Simulation summary

When NaAcRe2O6 in Pmma, #51 is calculated with r²SCAN, the average volume per atom is 12.5 Å3/atom.
We ran HSE06 on Pb2Cl3F in Cc, #9 and found that its average volume per atom is 28.3 Å3/atom.